Computed values

BLYP predicts that BaLaCd2Zn2 (P-3m1) has an E_f of -0.40 eV atom⁻¹.